Simulation summary

| Crystal | System | Functional | Remark | Result |
|---|---|---|---|---|
| diamond cubic Si | (Bi_Si + Te_Si) complex, charge 0, spin 1/2, about C3v symmetry, nucleus: Bi with 3 Si at 2.62 to 2.63 Å and 1 Te at 3.21 Å, part of the defect, 3.99 Å from the atom with the most spin | r2SCAN on HSE06 geometries | probably depends on the cell's size | integrated spin magnetization in the atom's Voronoi volume 0.010 electrons |
| Si dangling bond (Si₂Ge back-bonds) near the interface of HfO2/SiO2 with Si0.75Ge0.25(001) strained to the Si lattice | 0.4 Å into the Si0.75Ge0.25 from interface 1, the upper (001) face of Si0.75Ge0.25 against SiO2, total charge 0, reaction: Si• + HCl → Si-Cl + H | HSE06 + transition-state theory with a kT/h prefactor | one path at one site in one model; the released atom ends up bonded, not free; an end point may not be fully relaxed; not checked against measurements | lg(k_f/s⁻¹), ZPE-corrected, at 125 °C -2.0; lg(k_f/s⁻¹), ZPE-corrected, at 400 °C 4.3 |